Calculated properties

amorphous HfO2 with 6.7 OH per nm², carrying the product of Ru(tmm)(CO)3 → Ru(tmm)(CO)2* + CO, reaction Ru(tmm)(CO)2* + H2 → Ru(tmm)(CO)2(H2) (which leaves the surface), surface cell area 1.19 nm² by HSE06-D3(BJ)//r2SCAN+rVV10 (remark: not checked against measurements; one patch of a glass that a learned potential made; the reference surface relaxed to a lower form) → ΔE<sub>TS</sub> (vs. separated reactants) 0.50 eV, ΔE<sub>rxn</sub> (separated reactants → adsorbed products) -0.21 eV, reaction energy between isolated reactants and isolated products 0.61 eV, energy required to desorb the gaseous product 0.83 eV
(111)-oriented TiN terminated by a full monolayer of fluorine instead of the next plane of nitrogen, (cyclopentadienyl)tris(dimethylamido)hafnium adsorbed, surface cell area 0.93 nm² by r2SCAN+rVV10 (remark: not checked against measurements) → E<sub>ads</sub> of the molecule (negative = bound) -0.74 eV
bare Ru(0001), reaction Ru(tmm)(CO)3 → Ru(tmm)(CO)2* + CO* (Ru(tmm)(CO)3 = tricarbonyl(trimethylenemethane)ruthenium) at a full inhibitor layer of 1,3-diisopropylimidazol-2-ylidene (bound by IiPr → C9H15N2* + ½ H2; 1.9 per nm²), 1.57 nm² cell, gas at 10 Pa by transition-state theory on optB88-vdW//r2SCAN+rVV10 (remark: not checked against measurements; a higher saddle may lie on the way; a spectator ligand has slipped on or left its metal; from a constrained structure, not a true saddle; the inhibitors move aside, over an unknown barrier; with estimated vibrations) → log10 of the surface reaction rate constant relative to the adsorbed state, k in s⁻¹, T = 250 °C -6.3
OCH<sub>3</sub>-functionalized α-cristobalite SiO<sub>2</sub>(101) (4.9 groups nm⁻²), reaction C-H* + RuO4 → C-(RuO4·H)*, at a gas pressure of 10 Pa, in a 1.63 nm² simulation cell by transition-state theory on r2SCAN+rVV10 (remark: this method missed its lab check on sticking probabilities) → log10 of the site-normalized net reaction rate in s⁻¹ at 150 °C, with competing channels neglected -5.0, log10 of the site-normalized net reaction rate in s⁻¹ at 250 °C, with competing channels neglected -4.1, log10 of the site-normalized net reaction rate in s⁻¹ at 350 °C, with competing channels neglected -3.5, log10 of the site-normalized net reaction rate in s⁻¹ at 450 °C, with competing channels neglected -3.1
clean (110) surface of tungsten, MoO2Cl2 adsorbed on a full inhibitor layer of butanethiol (bound by BuSH → C4H9S* + ½ H2; 6.1 per nm²), surface cell area 1.48 nm² by r2SCAN+rVV10 (remark: not checked against measurements; it binds more strongly between the inhibitors; the adsorbed precursor is ionized, so this holds only at about one per cell) → E<sub>ads</sub> of the molecule (negative = bound) -0.74 eV